We ran PBE on the (11-20) surface of Ge2 Pb1 Si1 (No. 160) (4.2-Å-thick slab) (remark: doubtful: it includes the strain energy of another functional's geometry) and found that its surface energy per unit area is 0.50 J m⁻².